PBEsol predicts that AsBr6Cs2Cu (space group P4/mmm) (P = 1.5 GPa) has a cell length a of 5.198 angstrom, a cell length c of 10.49 angstrom, a density of 5.174 g/cm3, a mean NN distance of 2.800 angstrom, a minimum first-shell distance around As of 2.599 angstrom and a d_max from As to its first coordination shell of 2.627 angstrom.
PBEsol gives an atomically thin sheet of niobium disulfide a work function of 5.35 eV.
LDA predicts that Cd4S3Se3Zn2 (space group P3m1) has a cell volume per atom of 24.0 Å³/atom.
PBEsol gives Al2AsP (space group Cm) (-0.5% uniaxial strain parallel to [100]) a calculated Eg (direct) of 1.617 eV.
MEAM (force field) predicts that Ni5Pd3 (space group P2/m) has a shear modulus (VRH average) of 70.67 GPa and a VRH Young's modulus of 188.3 GPa.
PET-OMat-S (machine-learned potential) gives In2Al3Sb5 (space group R3m) a cell volume per atom of 32.6 Å³/atom.
PBE predicts that Al2Ga2InP5 (space group R3m) (+3% (11-20) biaxial strain) has a directionally averaged hole effective mass (harmonic mean) of 0.263 mₑ, an E_strain of 19.62 meV/atom and a mean in-plane normal stress in the tension-positive convention of 4.507 GPa.
PBEsol gives dilead molybdate (space group C2/m) (+2% uniaxial strain parallel to [100]) a d_max from O to its first coordination shell of 2.303 angstrom and an average Poisson strain of -0.576 %.
LDA predicts that MoS6V2 (space group P4_2/mnm) has a density of electronic states g(E) within roughly 0.4 eV on either side of the Fermi level of 0.737 states/eV per atom.
r²SCAN+D3(BJ)-ATM predicts that Al2BiLaO6 (space group R32) has a ΔEf of -2.97 eV per atom.
LAK gives high tridymite (silica) (-2.4% uniaxial strain parallel to [11-20]) (remark: doubtful) a directionally averaged hole effective mass (harmonic mean) of 1.513 mₑ.
rev-vdW-DF2 predicts that TaWSe2Te2 (space group P-6m2) has a ΔEf of -0.43 eV per atom.
HSE06 gives MnO6Sr2Ti (space group P4/mmm) (remark: not the ground state) a magnetization M of 0.30 μ_B/atom.
PBEsol gives Na2O2Pt (space group Immm) a me* of 0.86 mₑ.
LDA gives ruthenium monosilicide (space group Fm-3m) (P = 4.5 GPa) (remark: doubtful) a density of electronic states g(E) within roughly 0.2 eV on either side of the Fermi level of 0.274 states/eV per atom and a Fermi-surface average of vF of 3.241 10⁵ m/s.
SevenNet-0 (machine-learned potential) gives Al2CuIr (space group P6_3mc) (-2.4% uniaxial strain parallel to [1-100]) a cell volume per atom of 14.6 Å³/atom.